DFT results

Si dangling bond (backed by three N) after F addition, near the Si3N4/GaN(1-100) interface, 4.5 Å into the amorphous Si3N4 from interface 1
functional: HSE06
remark: one site in one model; the site was built around H, so may be tight; a lower structure may be missing; not checked against measurements
passivation reaction energy (negative if exothermic) exchanging atoms with F2 molecules (Fermi level at mid-gap of GaN): -3.67 eV
passivation reaction energy (negative if exothermic) from HF, releasing 1/2 H2 (Fermi level at mid-gap of GaN): -0.77 eV